First-principles data

compound, case, method, remark, result
reaction Si3H8(a) + Br(a) → SiH3SiH2SiH2(a) + HBr(a) on Sc/Si-terminated (010) ScSi (axis setting c < a < b), -, harmonic transition-state theory on optB88-vdW//rev-vdW-DF2, "the same calculation in rev-vdW-DF2 missed its lab check on barriers; an adsorbate has partly split; no saddle, and the path may rise further", log10 of the reverse reaction rate per site in s⁻¹ at unit coverages and 300 °C 8.6
gaseous Ti(NEt2)2, name: bis(diethylamido)titanium, binary-encounter-Bethe (BEB) theory on G0W0 levels//ωB97X-D3(BJ), not checked against measurements, maximum total ionisation cross section by electron impact 34.8 Å²; electron energy at the peak of the ionisation cross section 72 eV